Simulation summary

| formula | space group | system | functional | remark | vertical emission energy for radiative electron capture at charge state +1 [eV] |
|---|---|---|---|---|---|
| monoclinic hafnium(IV) oxide | P21/c | Hf-site Na (Na_Hf), total magnetic moment 2 μB for q = +1 and 1 μB for q = 0 | hybrid DFT (HSE06) | the same atoms are lower as another defect; such energies were too low in their lab check | 3.53 |